Simulation summary

formula  symmetry  case  theory  remark  E<sub>surf</sub> [J/m^2]
RuNi2Al3  P4/mmm  (101) surface, 5.6 Å film  BLYP  doubtful: it includes the strain energy of another functional's geometry  1.9
YNi2Cu4  I4/mmm  (101) surface, 3.8 Å film  mBEEF  doubtful: it includes the strain energy of another functional's geometry  1.6
hexagonal Cu1 Ga1 Mn1(11-20) surface  P-6m2  4.1 Å thick film  HSEsol  doubtful: it includes the strain energy of another functional's geometry  1.4
tetragonal BaCuSF (barium copper sulfur fluoride)  P4/nmm  (100) face, 12.1 Å thick film  SevenNet-0 (machine-learned potential)  -  0.3
tetragonal Co5 Fe1 Zn2(100) surface  I4/mmm  3.9 Å thick film  r²SCAN  doubtful: it includes the strain energy of another functional's geometry  2.0
monoclinic Mg8 Ni1 Pt2(110) surface  C2/m  12.8 Å thick film  PBEsol  -  1.1
tetragonal Al1 Ba1 Sn1 Zn2(100) surface  I4mm  4.6 Å thick film  PET-MAD-S 1.6 (machine-learned potential)  -  0.8
tetragonal Co5 Ta1 V2(100) surface  I4/mmm  9.0 Å thick film  BEEF-vdW  doubtful: it includes the strain energy of another functional's geometry  2.9
HfPtPd2  I4/mmm  (100) surface, 7.9 Å film  r²SCAN  -  2.1
monoclinic Ag1 Ba1 In1 P2(001) surface  C2/m  9.1 Å thick film  PET-OMat-S (machine-learned potential)  -  0.2
tetragonal Fe1 Mo4 Nb5(101) surface  P4/mmm  9.3 Å thick film  r²SCAN  doubtful: it includes the strain energy of another functional's geometry  3.2
rhombohedral Cu1 Ni2 Y1(11-20) surface  R-3m  6.1 Å thick film  PET-OMat-S (machine-learned potential)  -  1.6
rhombohedral Au2 In2 Pd3 Sn1(11-20) surface  R3m  11.1 Å thick film  GAM  doubtful: it includes the strain energy of another functional's geometry  0.3
cubic P1 Pd1 Sr1(001) surface  P2<sub>1</sub>3  9.5 Å thick film  PET-OMat-S (machine-learned potential)  -  0.8
MgZr2  C2/m  (10-11) surface, 13.7 Å film  EAM (force field)  -  1.3
trigonal Hf1 In1 N1 Ti1(10-10) surface  P-3m1  8.2 Å thick film  BEEF-vdW  doubtful: it includes the strain energy of another functional's geometry  2.1
BaPdP  P-6m2  (11-20) surface, 6.2 Å film  optPBE-vdW  doubtful: it includes the strain energy of another functional's geometry  0.9
cubic Mo1 Pd1 Ti1 Zr1(110) surface  F-43m  4.5 Å thick film  r²SCAN+SOC  doubtful: it includes the strain energy of another functional's geometry  1.9
monoclinic As2 Ga3 In2 N3(010) surface  Cm  5.4 Å thick film  r²SCAN+D3(BJ)-ATM  -  0.9
orthorhombic Ge1 K1 N1 O1(100) surface  Pca2<sub>1</sub>  11.5 Å thick film  GAM  doubtful: it includes the strain energy of another functional's geometry  0.7
monoclinic Ca8 Mg2 Rh1(001) surface  C2/m  13.4 Å thick film  r²SCAN  -  0.5
trigonal Au2 Cu1 Ni3 Sn6(10-10) surface  P-3m1  10.6 Å thick film  LDA  doubtful: it includes the strain energy of another functional's geometry  1.3
orthorhombic Br1 F2 K1 Pb1(100) surface  Cmcm  8.9 Å thick film  PBEsol  -  0.3
tetragonal Nb1 Ni1 Si1(100) surface  P4/nmm  8.8 Å thick film  r²SCAN  -  2.9